crystal; symmetry; system; functional; remark; result
Rb4IrF10; I4/m, tetragonal; -; r2SCAN; -; "quadrupole coupling size (Ir) 540 MHz; highest NQR line (Ir) 270 MHz"
LaYPtZn; Amm2, orthorhombic; -; r2SCAN; -; field gradient's asymmetry (La) 0.22
Y2RhIrGa2; Pmc2_1, orthorhombic; Mössbauer signal from 193Ir nuclei; r2SCAN; -; "quadrupole splitting (Ir) 1.70 mm/s; field gradient Vzz (Ir) 10.9 ×10²¹ V/m²; field gradient's asymmetry (Ir) 0.23"
CaIrZn3; Cmcm, orthorhombic; Mössbauer signal from 193Ir nuclei; r2SCAN; -; "quadrupole splitting (Ir) -5.88 mm/s; field gradient Vzz (Ir) -37.0 ×10²¹ V/m²; field gradient's asymmetry (Ir) 0.43"
MnPd9In2; P4/mmm; -; r²SCAN+SOC; -; "magnetic anisotropy constant 0.061 MJ/m³; magnetic anisotropy energy 0.071 meV per magnetic atom"
Mg2Ir2P; P4/mbm, tetragonal; -; r2SCAN; -; "quadrupole coupling size (Ir) 266 MHz; highest NQR line (Ir) 140 MHz"
Ga3AlO6; P-1, triclinic; chlorine-on-oxygen substitution, most favourable growth environment for this defect, position 2i, (x, y, z) = (0.23, 0.33, 0.39); r²SCAN with HSE06 band edges; further charges may be stable; formation energy with Fermi level in mid gap 0.62 eV
Mg2Cd3Se5; I-4m2, tetragonal; -; r²SCAN+rVV10 and r²SCAN; -; hole polaron mass 1.1 m_e
C36H38; P-1, triclinic; -; r²SCAN+rVV10 shifted to the HSE06 gap; -; Abbe number 10
Pd12PtIn3; P4/mmm; -; r2SCAN; -; "field gradient Vzz (Pt) -7.70 ×10²¹ V/m²; field gradient's asymmetry (Pt) 0.00"
interface between Ti0.8Hf0.2O2 and 4H-SiC; -; -; r2SCAN; a learned potential made the glass; "insulator density 4.379 g/cm³; insulator's optical permittivity 4.513"
KIrF6; R-3, rhombohedral; -; r²SCAN shifted to the HSE06 gap; -; direct absorption at 589 nm 14 per μm
Ag2HgSnSe2S2; Fmm2, orthorhombic; -; HSE06+SOC; -; "undoped conductivity over relaxation time (c, 300 K) 1e-05 ×10¹⁸ per Ω m s; undoped conductivity over relaxation time (c, 600 K) 0.010 ×10¹⁸ per Ω m s; undoped conductivity over relaxation time (c, 900 K) 0.14 ×10¹⁸ per Ω m s"
Zr2MnIn; Pmma, orthorhombic; -; r2SCAN; -; magnetic moment 0.00 μB/atom
Cs2MgPuBr6; Fm-3m, cubic; -; r²SCAN+rVV10 shifted to the HSE06 gap; -; "refractive index at long wavelengths 1.89; electronic permittivity 3.57; refractive index at 589 nm 2.08; onset of direct absorption at 1 per μm 1.38 eV; calculated onset above band gap 0.06 eV; onset of direct absorption at 10 per μm 2.28 eV"
Li7TaO6; R3, rhombohedral; -; r2SCAN; -; "rms displacement at 298 K (Li, c) 0.109 Å; rms displacement at 298 K (Li, perpendicular to c) 0.104 Å; rms displacement at 298 K (Ta, c) 0.057 Å; rms displacement at 298 K (Ta, perpendicular to c) 0.061 Å; rms displacement at 298 K (O, c) 0.080 Å; rms displacement at 298 K (O, perpendicular to c) 0.078 Å"